| Crystal | Case | Functional | Remark | Result |
|---|---|---|---|---|
| AlCl3 adsorbate on a GaN(10-10) slab whose top Ga each carry one F and whose top N each carry one H | coverage 1.01 per nm², intact | r2SCAN+rVV10 | not checked against measurements; counts from the monomer, though the vapour can be largely dimers; at best metastable, as a reacted form is lower in r2SCAN+rVV10 | ΔE_ads (negative means binding) -1.68 eV |
| an As dangling bond (backed by one Al, one Ga and one In) near the interface of Al2O3 on As-terminated In0.5Ga0.5As(001) | 1.1 Å into the In0.5Ga0.5As from interface 1, the upper As-terminated (001) face of In0.5Ga0.5As against Al2O3, total charge 0, reaction: among the atoms of As• + HF, a step that breaks F-H and forms As-H | HSE06 | one path at one site in one model; a more direct path may be much lower; not checked against measurements | transition-state energy relative to the isolated neutral dangling bond and gas-phase HF 0.33 eV |